First-principles data

As2S3 in C2/m, monoclinic by r²SCAN+rVV10 -> density-of-states mass of conduction electrons 1.3 m₀, CB effective density of states at 300 K 3.7e+19 cm⁻³, energy separation between the two lowest conduction bands 0.05 eV, hole effective mass mp* 0.70 m₀, hole DOS mass mdh 1.9 m₀, 300 K effective density of valence-band states NV 6.8e+19 cm⁻³
Yb2SiS4 in P21/m by r2SCAN meta-GGA -> mean Bader basin volume V_Bader of Yb 16.4 Å3, mean Bader basin volume V_Bader of Si 5.4 Å3, mean Bader basin volume V_Bader of S 28.2 Å3
NaUF5·H2O in P21/c, monoclinic by r²SCAN+U -> hydrogen 1s occupation number per atom 0.3, occupied H 1s band centre relative to the VBM -7.71 eV, fluorine 2p occupation number per atom 5.5, occupied F 2p band centre relative to the VBM -4.34 eV
AgF in P-6m2, hexagonal by r2SCAN meta-GGA -> first-neighbor distance r(Ag–F) 2.46 Å
SrSiS3 in P21/c, monoclinic by r²SCAN+rVV10 -> mean Bader basin volume V_Bader of Sr 20.0 Å3, mean Bader basin volume V_Bader of Si 5.8 Å3, mean Bader basin volume V_Bader of S 35.1 Å3
Fischer's salt (K3Co(NO2)6) by r²SCAN+U -> heat of formation -0.86 eV atom⁻¹
Nb2Pt3S8 in Pbam, orthorhombic by r2SCAN meta-GGA -> elastic stiffness constant C44 14.7 GPa, elastic stiffness constant C55 20.1 GPa, elastic stiffness constant C66 37.1 GPa
HfTa3N6 in P21/m, monoclinic by r2SCAN meta-GGA -> L* value 63, CIELAB a* (+ red, − green) -1, color parameter b* -7, chroma C* 7
BaCeAgSe3 in Cmcm, orthorhombic by r²SCAN+rVV10 -> density-of-states mass of conduction electrons 0.77 m₀, CB effective density of states at 300 K 1.7e+19 cm⁻³, energy distance to the next-lowest conduction band with the same spin orientation 0.05 eV, opposite-spin CB edge relative to the overall CB minimum 0.12 eV, hole DOS mass mdh 24 m₀, 300 K effective density of valence-band states NV 2.9e+21 cm⁻³
La6ZnGe in I4/mmm, tetragonal by r2SCAN meta-GGA -> mean Bader basin volume V_Bader of La 31.0 Å3, mean Bader basin volume V_Bader of Zn 28.0 Å3, mean Bader basin volume V_Bader of Ge 30.3 Å3
CaNi2In in Pmma, orthorhombic by r2SCAN meta-GGA -> electric field gradient (EFG) Vzz at calcium nuclei 1.23 ×10²¹ V/m², asymmetry parameter η of the Ca EFG tensor 0.32, size of the Ca NMR quadrupolar coupling CQ 1.21 MHz, highest Ca NQR frequency 0.258 MHz, electric field gradient (EFG) Vzz at indium nuclei 7.43 ×10²¹ V/m², asymmetry parameter η of the In EFG tensor 0.89
LaYS3 in P21/m, monoclinic by r²SCAN+rVV10 -> bulk modulus K 74 GPa